With the learned potential PET-MAD, at its own relaxed structure and not DFT's, we obtain for BO8RbSi3 in P2 a MLIP-relaxed volume of 14.22 Å^3/atom, an E_f (MLIP energies, MLIP-relaxed geometries) of -2.844 eV atom⁻¹ and a ΔE_MLIP vs. competing phases (all phases MLIP-relaxed) of 47 meV/atom.
With the learned potential PET-MAD, at its own relaxed structure and not DFT's, we obtain for As2Cu3KRu in R3m a MLIP-relaxed volume of 18.14 Å^3/atom, an E_f (MLIP energies, MLIP-relaxed geometries) of -0.137 eV atom⁻¹ and a ΔE_MLIP vs. competing phases (all phases MLIP-relaxed) of 158 meV/atom.